## orthorhombic HfTi2N (Cmmm)
PBEsol + spin-orbit coupling results
ħω_max: 83 meV

## NdNiC2 (Amm2)
r²SCAN results
ħω_max: 170 meV

## tetragonal Pt2PdIn (P4/mmm)
PBEsol + spin-orbit coupling results
ħω_max: 25 meV

## orthorhombic ThPt (Cmcm)
PBEsol + spin-orbit coupling results
ħω_max: 17 meV